{"compound": "SnZrSr2S6", "space_group": "P-3m1", "method": "DFT (PBEsol)", "E_f [eV atom⁻¹]": -1.34}